Compound; Space group; Case; Theory; Remark; Lowest principal value of the migration dipole tensor, P_saddle − ⟨P_ground⟩ with the ground state averaged over its orientations (positive when it dilates the lattice) [eV]; Intermediate principal value of the saddle-point elastic dipole tensor relative to the orientation-averaged ground state (positive = expansive) [eV]; ΔP_max, largest principal elastic dipole of the transition state after subtracting the orientation-averaged ground-state dipole (positive for dilatation of the crystal) [eV]
θ-TaN; P6̄m2; Cᵢ diffusion, path: the lowest for long-range travel; RPBE; "a rival form or path lies close; a doubtful electronic state; not checked against measurements"; -19.4; 1.1; 9.7
α-quartz SiO₂; -; diffusion of the S_O-V_O complex, path: the lowest for long-range travel along one line, charge 0; r2SCAN meta-GGA; "a rival form or path lies close; not checked against measurements"; -12.1; 5.3; 7.4
Ni; -; Hᵢ diffusion, path: the lowest for long-range travel; RPBE; this method missed its lab check; -0.7; 2.3; 2.3
rock-salt TiN; Fm-3m; Au migration by the vacancy mechanism, path: the lowest for long-range travel, on Ti's site, paired with a vacancy of Ti; RPBE; not checked against measurements; -1.0; 7.9; 20.8
ferroelectric orthorhombic HfO₂; -; Pdᵢ diffusion, path: the lowest for long-range travel along one line, charge 0; DFT (PBEsol); not checked against measurements; -4.2; 4.5; 12.3
Al; -; diffusion of the In_Al-V_Al complex, path: the lowest for long-range travel; RPBE; the same calculation in PBEsol missed its lab check; -0.3; 1.3; 4.6
anatase TiO₂; I4₁/amd; diffusion of the C_O-V_O complex, path: the lowest for long-range travel along one line, charge 0; DFT (PBEsol); "a rival form or path lies close; not checked against measurements"; -2.8; 0.3; 5.9
C54 TiSi2; Fddd; F migration by the interstitial mechanism, path: the lowest for long-range travel along one line; r2SCAN meta-GGA; "a rival form or path lies close; not checked against measurements"; -5.8; 2.3; 4.2
InP; -; Bᵢ diffusion, path: the lowest for long-range travel, charge +1; r2SCAN meta-GGA; "a rival form or path lies close; this method missed its lab check"; -6.7; -4.0; -2.0
bixbyite In₂O₃; -; Agᵢ diffusion, path: the lowest for long-range travel, charge +1; DFT (PBEsol); not checked against measurements; 0.2; 5.5; 6.2
AlN; -; diffusion of the Ge_Al-V_Al complex, path: the lowest for long-range travel within one plane, charge -2; DFT (PBEsol); "a rival form or path lies close; not checked against measurements"; -12.4; 0.1; 5.1
3C-SiC; F-43m; Cl migration by the interstitial mechanism, path: the lowest for long-range travel, charge +1; r2SCAN meta-GGA; "a rival form or path lies close; not checked against measurements"; -12.2; 6.1; 10.8
Ag; -; Hᵢ diffusion, path: the lowest for long-range travel; RPBE; "a rival form or path lies close; the same calculation in PBEsol missed its lab check"; 0.7; 1.3; 1.3
Mo; -; Cᵢ diffusion, path: the lowest for long-range travel; r2SCAN meta-GGA; the same calculation in PBEsol missed its lab check; -7.7; 6.4; 6.4
diamond cubic Si; Fd-3m; Zr migration by the interstitial mechanism, path: the lowest for long-range travel, charge +1; r2SCAN meta-GGA; "a change of spin could lower the barrier; this method missed its lab check"; -4.8; 7.6; 11.5
ZnO; -; Cᵢ diffusion, path: the lowest for long-range travel within one plane, charge +2; HSE06 hybrid DFT; "a rival form or path lies close; not checked against measurements"; -7.6; -0.6; 1.0
monoclinic ZrO₂; P2₁/c; Kᵢ diffusion, path: the lowest for long-range travel along one line, charge +1; r2SCAN meta-GGA; "a rival form or path lies close; not checked against measurements"; -1.9; 14.3; 16.2
CuAu-type InGaAs₂; -; Hfᵢ diffusion, an ordered alloy, path: the lowest for long-range travel within one plane, charge +2; HSE06 hybrid DFT; "a rival form or path lies close; not checked against measurements"; -6.7; -2.9; 0.0
rutile GeO₂; -; diffusion of the Ti_Ge-V_Ge complex, path: the lowest for long-range travel along one line, charge -4; DFT (PBEsol); "a rival form or path lies close; not checked against measurements"; -4.8; 0.8; 16.4
corundum (Al₂O₃); -; Cuᵢ diffusion, path: the lowest for long-range travel within one plane, charge +1; HSE06 hybrid DFT; not checked against measurements; 2.5; 6.0; 11.3
orthorhombic NiSi; Pnma; Cᵢ diffusion, path: the lowest for long-range travel along one line; r2SCAN meta-GGA; "a rival form or path lies close; not checked against measurements"; -6.4; -2.5; 15.1
zinc-blende SiGe; -; Taᵢ diffusion, an ordered alloy, path: the lowest for long-range travel, charge +1; DFT (PBEsol); not checked against measurements; 5.1; 5.6; 12.0
MgO; -; Bᵢ diffusion, path: the lowest for long-range travel, charge +3; DFT (PBEsol); not checked against measurements; -6.5; 4.4; 19.4
β-Si₃N₄; -; Pᵢ diffusion, path: the lowest for long-range travel along one line, charge -1; HSE06 hybrid DFT; not checked against measurements; -13.0; 0.5; 4.0
cubic Y₂O₃; Ia3̄; diffusion of the N_O-V_O complex, path: the lowest for long-range travel, charge +1; r2SCAN meta-GGA; "a rival form or path lies close; not checked against measurements"; -0.6; 4.3; 9.2
Ge; -; Tiᵢ diffusion, path: the lowest for long-range travel, charge +1; HSE06 hybrid DFT; the same calculation in r2SCAN missed its lab check; 1.9; 5.1; 7.8
fluorite-type CoSi2; Fm-3m; Ge migration by the vacancy mechanism, path: the lowest for long-range travel, on Si's site, paired with a vacancy of Si; DFT (PBEsol); "a rival form or path lies close; not checked against measurements"; -4.1; -1.3; 13.5
GaAs; -; Fᵢ diffusion, path: the lowest for long-range travel, charge -1; r2SCAN meta-GGA; this method missed its lab check; -4.8; 3.0; 3.0
W; Im-3m; In migration by the vacancy mechanism, path: the lowest for long-range travel, on W's site, paired with a vacancy of W; r2SCAN meta-GGA; the same calculation in PBEsol missed its lab check; -3.4; 2.0; 7.0
Rh; -; diffusion of the Co_Rh-V_Rh complex, path: the lowest for long-range travel; RPBE; the same calculation in PBEsol missed its lab check; 0.1; 0.8; 9.9
C; Fd3̄m; Feᵢ diffusion, path: the lowest for long-range travel, charge +1; r2SCAN meta-GGA; this method missed its lab check; -10.0; 8.5; 14.3
rutile SnO2; P42/mnm; C migration by the interstitial mechanism, path: the lowest for long-range travel along one line, charge +4; r2SCAN meta-GGA; "a rival form or path lies close; not checked against measurements"; -14.2; 2.3; 10.6